Computed values

LiZn3SbO6 in R-3c; PW91 (remark: doubtful: it includes the strain energy of another functional's geometry); heat of formation: -1.42 eV atom⁻¹